Relaxed structures from a DFT study of a free-standing (101) film of 3 cation layers cut from monoclinic (P21/c) Hf0.5Zr0.5O2; Hf and Zr in alternate planes, bare

They can include metastable forms, forms that only their symmetry keeps from distorting, and reference structures, such as a clean host or a free molecule. Many lattices were held, and may come from another functional. Learned potentials proposed many of the starting structures, and made any amorphous part.

A film (3 Hf, 12 O and 3 Zr atoms), relaxed in r2SCAN+rVV10:
18
Lattice="5.2088 0 0 0 7.9019 0 0 0 18.5" pbc="T T F"
O 1.29 0.522 7.035
O 3.053 3.149 7.012
O 4.785 5.812 7.033
Zr 2.174 1.833 8.141
Zr 3.922 4.479 8.132
Hf 0.43 7.119 8.198
O 3.929 0.501 8.737
O 0.437 3.174 8.733
O 2.155 5.815 8.732
O 1.328 0.5 9.787
O 3.022 3.182 9.781
O 4.78 5.807 9.783
Hf 1.317 4.483 10.329
Hf 3.042 7.106 10.339
Zr 4.767 1.859 10.393
O 3.899 0.523 11.488
O 0.441 3.183 11.486
O 2.186 5.785 11.468
